First-principles data

With DFT-PBEsol, we obtain for La3YSc4Pt8 (space group I4/mmm) a formation energy of -1.1 eV/atom. With WC, we obtain for a slab cut parallel to the (100) plane of SrAl2Te4 (thickness ≈ 12 Å, indices referred to the ordered cell, Se substituted for the outermost Te) an electron affinity of 3.3 eV. Calculations on Hf3SiO8 (space group Immm) with DFT-HSE06 yield a computed band gap of 4.4 eV. With DFT-r2SCAN, we obtain for a Pd5Ag(110) slab (space group P4/mmm) (11.7-Å-thick slab) a surface energy of 1.6 J/m2. Calculations on Fr2ScInCl6 (space group Fm-3m) with DFT-PBEsol (remark: doubtful) yield an electron effective mass of 1.52 m_e. With r2SCAN+D3(BJ), we obtain for In2SeS4 (space group C2/m) a volume of 24 Å³/atom. With TPSS, we obtain for the neutral As vacancy (next to 4 B) in InB5P3As3 (space group Cm) (36 atoms per supercell) a density of states within about 0.4 eV of the Fermi level of 0.169 states/eV per atom. Calculations on a neutral Ru vacancy in RuAgO3 (space group Pmmm) (30-atom cell, from the pure elements) with DFT-r2SCAN (remark: doubtful) yield a formation energy of 3.8 eV.